DFT results

* C16H20N2 in P2_1/c: r2SCAN+rVV10 dE_g/dP -90.6 meV/GPa, computed derivative of the band gap with respect to ln V 1.09 eV, computed volume deformation potential of the minimum direct band gap 1.06 eV, bulk modulus (K) 12.0 GPa